{"formula": "wurtzite GaN", "sg": "P63mc", "case": "Fe on Ga's site next to a vacancy of Ga, net spin 3 μB at charge +1 and 2 μB at charge 0", "xc": "HISS", "remark": "the spin is unsure; may be a broken-symmetry spin state; the carrier changes its orbital on the way; such barriers missed their lab check, and real ones can be far lower", "classical hole-capture energy barrier from the crossing of the configuration-coordinate curves, initial charge 0 [eV]": 0.11, "Marcus barrier for hole capture in charge state 0 [eV]": 0.15}
{"formula": "beta-gallia", "sg": "C2/m, no. 12", "case": "As atom occupying a Ga lattice site (As_Ga), Ga site type: 6 × O at mean 2.00 Å, spin polarization 1 μB at q = +1 and 0 μB at q = 0, metastable minimum used for q = +1", "xc": "DD-r²SCAN", "remark": "one charge is never the lowest (negative U); the host also self-traps holes; such barriers missed their lab check, and real ones can be far lower", "classical hole-capture energy barrier from the crossing of the configuration-coordinate curves, initial charge 0 [eV]": 1.04, "Marcus barrier for hole capture in charge state 0 [eV]": 0.67}
{"formula": "4H-carborundum", "sg": "P63mc, no. 186", "case": "C–vacancy defect pair (C_Si–V_Si), hk configuration on Si sites, total magnetic moment 3 μ_B for q = -1 and 2 μ_B for q = -2", "xc": "HSE06 hybrid DFT", "remark": "the spin is unsure; from an extrapolated curve; such barriers missed their lab check, and real ones can be far lower", "height of the crossing point above the initial-state minimum in the configuration coordinate diagram, electron capture at q = -1 [eV]": 0.20}
{"formula": "monoclinic HfO2", "sg": "P21/c", "case": "Nb on Hf's site next to Si on Hf's site, net spin 1 μB at charge +2 and 0 μB at charge +1", "xc": "DD-r²SCAN", "remark": "the same atoms are lower as another defect; the host also self-traps holes; from an extrapolated curve; such barriers missed their lab check, and real ones can be far lower", "classical hole-capture energy barrier from the crossing of the configuration-coordinate curves, initial charge +1 [eV]": 0.02, "Marcus barrier for hole capture in charge state +1 [eV]": 0.04}
{"formula": "diamond (carbon)", "case": "Pd on a lattice site (Pd_C), total magnetization (μB): 0 for q = +2, 1 for q = +1", "xc": "DD-r²SCAN", "remark": "such barriers missed their lab check, and real ones can be far lower", "classical hole-capture energy barrier from the crossing of the configuration-coordinate curves, initial charge +1 [eV]": 0.83, "Marcus barrier for hole capture in charge state +1 [eV]": 0.55}
{"formula": "indium gallium zinc oxide", "sg": "P2/m, no. 10", "case": "Al–vacancy defect pair (Al_Zn–V_Zn), ordered cations, spin moment of 1 μB in the +2 charge state and 0 μB in the +1 charge state", "xc": "HSE06 hybrid DFT", "remark": "one charge is never the lowest (negative U); such barriers missed their lab check, and real ones can be far lower", "height of the crossing point above the initial-state minimum in the configuration coordinate diagram, electron capture at q = +2 [eV]": 0.03, "electron capture barrier from Marcus theory (initial charge state +2) [eV]": 0.05, "classical hole-capture energy barrier from the crossing of the configuration-coordinate curves, initial charge +1 [eV]": 0.02, "Marcus barrier for hole capture in charge state +1 [eV]": 0.03}
{"formula": "α-quartz silicon dioxide", "case": "B–P defect pair (B_Si–P_Si), spin state with total moment 1 μB for defect charge -1 and 0 μB for defect charge -2, metastable form of the defect at charge -1", "xc": "HSE06 hybrid DFT", "remark": "one charge is never the lowest (negative U); the pair isn't bound at some charges; one vibration describes it poorly; such barriers missed their lab check, and real ones can be far lower", "height of the crossing point above the initial-state minimum in the configuration coordinate diagram, electron capture at q = -1 [eV]": 0.17, "electron capture barrier from Marcus theory (initial charge state -1) [eV]": 0.07, "Marcus barrier for hole capture in charge state -2 [eV]": 0.76}
{"formula": "cubic gallium(III) phosphide", "case": "Ir atom occupying a Ga lattice site (Ir_Ga), total magnetization (μB): 1 for q = +1, 0 for q = 0", "xc": "HSE06 hybrid DFT", "remark": "the spin is unsure; such barriers missed their lab check, and real ones can be far lower", "classical hole-capture energy barrier from the crossing of the configuration-coordinate curves, initial charge 0 [eV]": 0.17, "Marcus barrier for hole capture in charge state 0 [eV]": 0.14}